Computed values

When the reaction Si-H* + Ru(EtCp)2 → Si-Ru(EtCp)* + EtCpH (Ru(EtCp)2 = bis(ethylcyclopentadienyl)ruthenium) at a full inhibitor layer of (dimethylamino)trimethylsilane (bound by SiMe3(NMe2) + H* → SiC3H9* + C2H7N; 3.4 per nm²) on dimerized Si(100)-(2×1) slab bearing one OH per dimer along one side of the row and one H per dimer along the other (A = 1.18 nm², P = 10 Pa) is calculated with transition-state theory on r2SCAN+rVV10 (remark: not checked against measurements; crowded by its periodic images; from a constrained structure, not a true saddle; the final products' energy is unknown; with estimated vibrations), the log10 of the net turnover frequency in s⁻¹ at 150 °C, neglecting competing reactions is -89.1, the log10 of the net turnover frequency in s⁻¹ at 250 °C, neglecting competing reactions is -72.7 and the log10 of the net turnover frequency in s⁻¹ at 350 °C, neglecting competing reactions is -61.6.
When the reaction O-H* + Hf(NMe2)4 → O-Hf(NMe2)3* + HNMe2 (Hf(NMe2)4 = tetrakis(dimethylamido)hafnium) at a full inhibitor layer of hexanethiol (bound by HexSH + OH* → C6H13S* + H2O; 4.2 per nm²), less one molecule per cell, on non-crystalline HfO2 with 6.7 surface OH groups per square nanometer (supercell area of 1.19 nm²) is calculated with optB88-vdW//r2SCAN+rVV10 (remark: not checked against measurements; one patch of a glass that a learned potential made), the reaction energy before product desorption, relative to the separated reactants is -0.08 eV.
When Mg on Ti's site in TiC (Fm-3m) (rich limits set by the pure elements or spontaneous vacancies, ignoring other compounds) is calculated with DFT (r2SCAN) (remark: not checked against measurements), the defect formation energy of dissolved Mg, Ti-rich chemical potentials, bulk Mg reference is 3.39 eV and the defect formation energy of dissolved Mg, C-rich chemical potentials, bulk Mg reference is 2.58 eV.
When Zr(NMe2)4 adsorbed on Mo(110), with half a layer of O in threefold hollows (2×1) (0.89 intact molecules per nm²) is calculated with rev-vdW-DF2 (remark: partly dissociated, with a bond stretched by over 18%), the shortest Zr-O bond length between adsorbate and surface is 2.21 angstrom.
When hexagonal Nb3AsTe3 (P63/m) (after r2SCAN structural relaxation) is calculated with DFT (PBEsol), the mean Fermi velocity vF is 2.75 ×10⁵ m/s.
When gaseous MoCl2(OEt)⁻ (quintet, anion of: dichloro(ethoxo)molybdenum) is calculated with ωB97M-V//ωB97X-D3(BJ), the ΔE_elec(triplet − quintet) is 0.48 eV.
When t-phase ZrO2 (P42/nmc) with 6.25% Cr (cation-site basis) and 1.56% compensating O vacancies (O-site basis) (zero stress, one Zr30Cr2O63 special quasirandom structure (SQS)) is calculated with r2SCAN+rVV10 (remark: this method missed its lab check), the energy referenced to the polar Pca21 structure is 24.9 meV per formula unit.
We ran DFT (r2SCAN) on an O atom (bonded to 2 In and 1 Zn; 3.74 Å from the defect) at interstitial H (charge +1; as a hydroxyl; nearest metals Ga at 2.5 Å, Zn at 2.6 Å, In at 2.8 Å, In at 2.8 Å and In at 3.0 Å) in amorphous InGaZnO_x (In/Ga/Zn molar ratio 2/2/1) (remark: such values missed their lab check; a learned potential made the glass) and found that its ¹⁷O quadrupolar coupling constant C_Q is 5.75 MHz and its asymmetry parameter η of the electric field gradient tensor is 0.39.
When H at an interstitial site (H_{i}) in hexagonal niobium mononitride (P-6m2) (most stable position, H coordination: 3 Nb + 6 N, H source: H2(g)) is calculated with DFT (r2SCAN) (remark: not checked against measurements), the dissolution energy neglecting zero-point vibrations is 0.63 eV and the E_sol (with ZPE) is 0.79 eV.
When gaseous W(OMe)4 (name: tetramethoxotungsten) is calculated with ωB97M-V//ωB97X-D3(BJ) (remark: not checked against measurements), the adiabatic ionisation potential (AIP) is 6.14 eV and the AEA is 0.36 eV.
We ran rev-vdW-DF2 on the transition state for diffusion of N into the Al/Ni-terminated NiAl(110) surface (1.4 N atoms/nm², between its most stable site up to 2.15 Å deep and that 2.15 to 4.3 Å deep) and found that its height of N relative to the top atomic plane of the clean surface is -3.59 angstrom, its nearest N–Al separation is 1.84 angstrom, its nearest N–Ni separation is 1.90 angstrom and its QTAIM charge of N is -1.81 e.
We ran HSE06 ΔSCF on r2SCAN+rVV10 geometries on a surface O atom (bonded to H and Zn, and to Si of the adsorbate; donating an H bond to Cl; 0.4 Å above the adsorbate-free surface's top heavy atom) beside reacted SiMe3Cl (split into C3H9Si (on O) and Cl (on In)) on non-crystalline InGaZnO4 carrying 6.9 OH per nm² of surface (0.86 nm⁻² coverage) (remark: its lab check passed, but had no case like this; one small patch, and a learned potential made the glass; the surface is metastable, as it has a lower form; other products may be lower) and found that its O 1s XPS peak position on a binding-energy scale zeroed at the adsorbate-free surface's vacuum level and calibrated with one measured line is 537.59 eV and its XPS chemical shift of O 1s from the substrate component is 3.06 eV.